Simulation summary

HfCl4 adsorbed on α-cristobalite SiO2(101) with 4.9 F per nm², coverage 0.61 per nm², intact by HSE06-D3//r2SCAN+rVV10 (remark: not checked against measurements) -> adsorption energy (negative if bound) -0.50 eV
Si2Cl6 adsorbed on amorphous Si3N4 with 4.3 NH2 and 4.3 NH per nm², coverage 0.86 per nm², intact by HSE06-D3//r2SCAN+rVV10 (remark: not checked against measurements; one small patch, and a learned potential made the glass; the surface is metastable, as it has a lower form) -> adsorption energy (negative if bound) -1.30 eV
CH3OH adsorbed on Co/Si-terminated CoSi2(110) by rev-vdW-DF2 (remark: this method missed its lab check) -> adsorption energy E_ads (negative = bound) -0.66 eV, formation energy referenced to gas-phase CH₄, H₂O and H₂ 0.51 eV
AlMeCl2 adsorbed on bare Mo(110), adsorbed without dissociation, 0.89/nm² by vdW-DF2 (remark: the same calculation in r2SCAN+rVV10 missed its lab check; counts from the monomer, though the vapour can be largely dimers; at best metastable, as a reacted form is lower in r2SCAN+rVV10) -> adsorption energy (negative if bound) -1.60 eV
SiH₃(NiPr₂) on Si(100)-(2×1) with each dimer atom capped by a single Cl, adsorbed without dissociation, 0.85/nm² by HSE06-D3//r2SCAN+rVV10 (remark: not checked against measurements) -> adsorption energy (negative if bound) -0.47 eV
AlH₂(hfac) on Ru(0001), hfac: hexafluoroacetylacetonate by RPBE//rev-vdW-DF2 (remark: the same calculation in rev-vdW-DF2 missed its lab check; some starts fell apart, so it may be short-lived) -> adsorption energy E_ads (negative = bound) -1.32 eV, formation energy referenced to solid Al and gas-phase H₂O, CH₄, HF and H₂ 9.18 eV
di-sec-butylamine adsorbed on hydroxylated α-Al2O3(0001), with 15.3 bridging OH per nm², adsorbed without dissociation, 0.73/nm² by RPBE-D3//r2SCAN+rVV10 (remark: not checked against measurements) -> adsorption energy (negative if bound) -0.96 eV
BCl₃ adsorbed at the fluorinated (101̄0) face of wurtzite ZnO, 11.9 F per square nanometre, adsorbed without dissociation, 0.75/nm² by RPBE-D3//r2SCAN+rVV10 (remark: not checked against measurements; the surface is metastable, as it has a lower form; at best metastable, as a reacted form is lower in r2SCAN+rVV10; a bond of the surface opens) -> adsorption energy (negative if bound) -0.58 eV
HCHO* on Ir(211) by optB88-vdW//rev-vdW-DF2 (remark: the same calculation in rev-vdW-DF2 missed its lab check) -> adsorption energy E_ads (negative = bound) -1.75 eV, formation energy referenced to gas-phase CH₄, H₂O and H₂ 0.51 eV
ZnCl2 adsorbed on bare Cu(111), coverage 1.14 per nm², intact by rev-vdW-DF2 (remark: the same calculation in r2SCAN+rVV10 missed its lab check; at best metastable, as a reacted form is lower in r2SCAN+rVV10) -> adsorption energy (negative if bound) -1.27 eV
C₂H₆ adsorbate on a bare m-HfO₂(1̄11) slab, adsorbed without dissociation, 0.76/nm² by r2SCAN+rVV10 -> adsorption energy (negative if bound) -0.43 eV
HNMe2 adsorbed on bare monoclinic ZrO2(-111), adsorbed without dissociation, 0.75/nm² by HSE06-D3//r2SCAN+rVV10 -> adsorption energy (negative if bound) -1.58 eV